DFT results

MgAl2Te2S2 (space group P-3m1), Be on Al's site by r2SCAN+rVV10, against HSE06's band edges → defect's deepest level, from the nearer band edge 0.73 eV, defect's acceptor level, above the valence-band top 0.73 eV, defect's classical barrier to capture 3.48 eV, peak energy of the acceptor's emission 2.04 eV
monoclinic Nb$_2$TeSe$_3$I$_4$ (space group Cm), H$_\text{i}$ by r2SCAN+rVV10, against HSE06's band edges → defect's deepest level, from the nearer band edge 0.63 eV, defect's donor level, below the conduction-band bottom 1.00 eV, defect's acceptor level, above the valence-band top 0.97 eV
monoclinic AlZn$_2$Cd$_2$LiS$_6$ (space group P2$_1$), P$_\text{S}$ by r2SCAN+rVV10, against HSE06's band edges → defect's deepest level, from the nearer band edge 1.23 eV, defect's acceptor level, above the valence-band top 1.23 eV, defect's classical barrier to capture 2.09 eV, peak energy of the acceptor's emission 1.77 eV
zinc-blende AlAs (space group F-43m), Ge on As's site by r2SCAN+rVV10, against HSE06's band edges → defect's deepest level, from the nearer band edge 0.63 eV, defect's acceptor level, above the valence-band top 0.63 eV, defect's classical barrier to capture 1.11 eV, peak energy of the acceptor's emission 1.15 eV
wurtzite-stannite Cu2ZnGeS4 (space group Pmn21), P on S's site by r2SCAN, against HSE06's band edges → defect's deepest level, from the nearer band edge 0.28 eV, dopant acceptor level above the valence-band top 0.28 eV
orthorhombic SiSe$_2$, As$_\text{Se}$ by r2SCAN+rVV10, against HSE06's band edges → defect's deepest level, from the nearer band edge 1.09 eV, defect's donor level, below the conduction-band bottom 2.25 eV, defect's acceptor level, above the valence-band top 1.53 eV, defect's classical barrier to capture 1.43 eV, peak energy of the acceptor's emission 1.26 eV
monoclinic Zn$_2$Cd$_2$PSe$_2$Br (space group Pc), Li$_\text{Zn}$ by r2SCAN+rVV10, against HSE06's band edges → defect's deepest level, from the nearer band edge 0.80 eV, defect's acceptor level, above the valence-band top 0.80 eV
triclinic Cs$_2$Sb$_2$TeS$_3$ (space group P$\bar{1}$), Sn$_\text{Sb}$ by r2SCAN+rVV10, against HSE06's band edges → defect's deepest level, from the nearer band edge 0.95 eV, defect's acceptor level, above the valence-band top 0.95 eV
mullite-type Al$_4$Bi$_2$O$_9$, F$_\text{i}$ by r2SCAN, against HSE06's band edges → defect's deepest level, from the nearer band edge 0.91 eV, defect's acceptor level, above the valence-band top 0.91 eV
orthorhombic lanthanum magnesium oxide La$_2$MgO$_4$ (space group Cmce), Ca$_\text{La}$ by r2SCAN, against HSE06's band edges → defect's deepest level, from the nearer band edge 0.88 eV, defect's acceptor level, above the valence-band top 0.88 eV, defect's classical barrier to capture 1.19 eV, peak energy of the acceptor's emission 2.49 eV
tetragonal cadmium gallium aluminum selenide CdGaAlSe$_4$ (space group I$\bar{4}$), Be$_\text{Al}$ by r2SCAN+rVV10, against HSE06's band edges → defect's deepest level, from the nearer band edge 0.85 eV, dopant acceptor level above the valence-band top 0.85 eV
PdIn2I8 (space group C2/m), interstitial H by r2SCAN+rVV10, against HSE06's band edges → defect's deepest level, from the nearer band edge 0.82 eV, defect's donor level, below the conduction-band bottom 0.82 eV, formation energy of interstitial H⁺ at the valence-band top 0.36 eV
monoclinic As$_4$S$_4$ (space group C2/c), Ge$_\text{As}$ by r2SCAN+rVV10, against HSE06's band edges → defect's deepest level, from the nearer band edge 0.93 eV, defect's donor level, below the conduction-band bottom 2.05 eV, dopant acceptor level above the valence-band top 0.93 eV
LiAgSiS3 (space group P21/c), P on S's site by r2SCAN+rVV10, against HSE06's band edges → defect's deepest level, from the nearer band edge 1.31 eV, defect's acceptor level, above the valence-band top 1.31 eV, defect's classical barrier to capture 3.26 eV
orthorhombic MgB$_2$C$_2$ (space group Cmce), Be$_\text{B}$ by r2SCAN, against HSE06's band edges → defect's deepest level, from the nearer band edge 0.33 eV, dopant acceptor level above the valence-band top 0.33 eV
orthorhombic Cu$_3$PSe$_4$ (space group Pmn2$_1$), As$_\text{Se}$ by r2SCAN, against HSE06's band edges → defect's deepest level, from the nearer band edge 0.18 eV, defect's acceptor level, above the valence-band top 0.18 eV, defect's classical barrier to capture 2.25 eV, peak energy of the acceptor's emission 0.81 eV
rhombohedral AlZnAsS (space group R3m), Be$_\text{Al}$ by r2SCAN, against HSE06's band edges → defect's deepest level, from the nearer band edge 0.14 eV, defect's acceptor level, above the valence-band top 0.14 eV
orthorhombic Pd$_3$K$_6$Br$_4$Cl$_8$ (space group Amm2), S$_\text{Cl}$ by r2SCAN+rVV10, against HSE06's band edges → defect's deepest level, from the nearer band edge 0.43 eV, defect's donor level, below the conduction-band bottom 2.40 eV, dopant acceptor level above the valence-band top 2.12 eV
CrO3 (space group Ama2), P on Cr's site by r2SCAN+rVV10, against HSE06's band edges → defect's deepest level, from the nearer band edge 1.23 eV, defect's donor level, below the conduction-band bottom 2.18 eV, defect's classical barrier to capture 0.80 eV
monoclinic Cd$_3$Se$_2$S (space group Cc), Na$_\text{Cd}$ by r2SCAN+rVV10, against HSE06's band edges → defect's deepest level, from the nearer band edge 0.29 eV, dopant acceptor level above the valence-band top 0.29 eV
trigonal Al$_5$Mg$_3$BiLa$_{12}$Se$_{27}$ (space group P3), V$_\text{Se}$ by r2SCAN, against HSE06's band edges → defect's deepest level, from the nearer band edge 0.76 eV
W(N3)6 (space group P-3), C on N's site by r2SCAN+rVV10, against HSE06's band edges → defect's deepest level, from the nearer band edge 1.27 eV, defect's donor level, below the conduction-band bottom 1.47 eV, defect's acceptor level, above the valence-band top 1.45 eV, defect's classical barrier to capture 0.38 eV, peak energy of the acceptor's emission 0.90 eV
Ra2InPaO6 (space group P4/mmm), K on Ra's site by r2SCAN, against HSE06's band edges → defect's deepest level, from the nearer band edge 0.34 eV, dopant acceptor level above the valence-band top 0.34 eV
monoclinic Cd$_2$Mg$_2$Te$_3$Se (space group C2), H$_\text{i}$ by r2SCAN+rVV10, against HSE06's band edges → defect's deepest level, from the nearer band edge 1.04 eV, defect's donor level, below the conduction-band bottom 1.04 eV, defect's acceptor level, above the valence-band top 1.29 eV, formation energy of interstitial H⁺ at the valence-band top 0.68 eV